With r²SCAN+rVV10, we obtain for the band of the Si-O stretch of OH bonded to Hf and Si (one mode per cell) at the reacting site after the step Hf-O-H* + SiH(NMe2)3 → Hf-O-SiH(NMe2)2* + HNMe2 (earlier: HfCl4 binds at O-H and loses Cl as HCl, then H2O replaces the grafted group's Cl with OH, releasing HCl (three times)) on α-cristobalite SiO2(101) with 4.9 single silanols per nm² (1.6 nm² cell) (remark: such values missed their lab check in r2SCAN+rVV10; the product may have lower forms) a harmonic wavenumber of 849 cm-1 and a harmonic wavenumber with D in place of H of 862 cm-1.